crystal	symmetry	system	method	remark	result
rhombohedral GeSi₅N₈	R3̄m	-	r²SCAN	-	electron effective mass 0.34 m_e
monoclinic Hg₄SSe₂Te	Cm	-	Stillinger-Weber (force field)	-	lowest optical phonon at the zone centre (negative if imaginary) 43.41 cm⁻¹
trigonal InBSb₂	P3m1	-	PET-MAD-S 1.6 (machine-learned potential)	-	formation energy 0.34 eV/atom
RhPt2Pd2Au3	P2/m	-3% biaxial strain in the (001) plane	GGA-PBE	doubtful	magnetic moment 0.00 μB/atom
trigonal Zn₂NCl	P3m1	under biaxial strain of +2% in the (0001) plane	SevenNet-0+D3(BJ) (machine-learned potential)	-	lowest optical phonon at the zone centre (negative if imaginary) 60.16 cm⁻¹
tetragonal KAlF₄ (potassium aluminium tetrafluoride)	I4̄m2	+1.5% [100]/[001] shear strain	GGA-PBEsol	-	energy relative to the unstrained cell 0.162 meV/atom; shear stress 0.238 GPa
rhombohedral MgZnO₂	R3m	under biaxial strain of +2.4% in the (0001) plane, other dimensions fixed	PBEsol+D3(BJ)	-	energy relative to the unstrained cell 12.34 meV/atom; mean in-plane stress, positive in tension 7.207 GPa
MoReS4	P-6m2	-	rev-vdW-DF2	-	density of states within about 0.2 eV of the Fermi level 0.590 states/eV per atom; spin polarisation near the Fermi level 8.94 %; largest spin moment on one atom 0.240 μB
trigonal Sn₂Ge₇Si₃	P3m1	-	GGA-PBE	-	volume 24.8 Å³/atom
Ca2NF	P-3m1	-	PET-MAD-S 1.6 (machine-learned potential)	without LO-TO splitting	highest zone-center phonon 530 cm-1
trigonal RhRu₂Al₃	P3̄m1	-	RPBE	-	density of states within about 0.2 eV of the Fermi level 0.535 states/eV per atom
rhombohedral Ga₃Al₂As₄Sb	R3m	-	r2SCAN+D4	-	hole mass (harmonic mean over directions) 0.178 m_e
tetragonal Hf₃ZrO₈	P4̄m2	under biaxial strain of -0.8% in the (110) plane	GLLB-SC	-	calculated smallest direct gap 7.595 eV
orthorhombic NbW₂MoSe₈	Pmm2	under biaxial strain of -1.5% in the (010) plane	PBE+D3(BJ)	doubtful: the average over energy may be far from the value at the Fermi level itself, and can even change the other way	density of states within about 0.4 eV of the Fermi level 0.278 states/eV per atom
orthorhombic ScVGa₂	Pmmm	-	LDA	-	calculated band gap 0.00 eV
Si2N2O	Cmc21	+3% biaxial strain in the (100) plane, other dimensions held	r²SCAN	-	electron effective mass 0.42 m_e